Calculated properties

Calculations on Pb4SnF10 in R-3m with DFT-r2SCAN yield a distance between the nearest tin and fluorine atoms of 2.50 Å and a distance between the nearest lead and fluorine atoms of 2.56 Å.
Calculations on MnPd4 in I4/m with DFT-r2SCAN yield a distance between the nearest manganese and palladium atoms of 2.75 Å and a distance between nearest palladium atoms of 2.75 Å.
With r2SCAN+rVV10, we obtain for Cs3SmTb2Te6 in C2/m a distance between the nearest terbium and tellurium atoms of 3.11 Å, a distance between the nearest samarium and tellurium atoms of 3.15 Å and a distance between the nearest cesium and tellurium atoms of 3.76 Å.
Calculations on PaCmO4 in R-3m with DFT-r2SCAN yield a distance between the nearest protactinium and oxygen atoms of 2.18 Å and a closest curium–oxygen separation of 2.43 Å.
Calculations on La5Ru2Ga in I4/mcm with DFT-r2SCAN yield a distance between the nearest lanthanum and ruthenium atoms of 2.86 Å and a distance between the nearest lanthanum and gallium atoms of 3.38 Å.
Calculations on Mg4Ag3 in R-3 with DFT-r2SCAN yield a distance between the nearest magnesium and silver atoms of 2.85 Å and a distance between nearest magnesium atoms of 2.89 Å.
Calculations on K4CePu3S8 in R-3m with r2SCAN+rVV10 yield a distance between the nearest plutonium and sulfur atoms of 2.82 Å, a distance between the nearest cerium and sulfur atoms of 2.85 Å and a distance between the nearest potassium and sulfur atoms of 3.18 Å.
With r2SCAN+U, we obtain for Cs2MnNpO6 in I4/mmm a distance between the nearest neptunium and oxygen atoms of 1.86 Å, a distance between the nearest manganese and oxygen atoms of 1.89 Å and a distance between the nearest cesium and oxygen atoms of 2.96 Å.
Calculations on WMoRuIr in Pmmm with DFT-r2SCAN yield a distance between the nearest molybdenum and ruthenium atoms of 2.74 Å and a distance between the nearest tungsten and iridium atoms of 2.74 Å.
With DFT-r2SCAN, we obtain for La2ScPd2 in P4/mbm a distance between nearest palladium atoms of 2.91 Å, a distance between the nearest lanthanum and palladium atoms of 2.98 Å and a distance between the nearest scandium and palladium atoms of 3.06 Å.
Calculations on TaNbZn4 in F-43m with DFT-r2SCAN yield a distance between nearest zinc atoms of 2.49 Å, a distance between the nearest niobium and zinc atoms of 2.92 Å and a distance between the nearest tantalum and zinc atoms of 2.92 Å.
With DFT-r2SCAN, we obtain for Zr2Rh3Cu in P-3m1 a distance between the nearest zirconium and rhodium atoms of 2.66 Å and a distance between the nearest rhodium and copper atoms of 2.71 Å.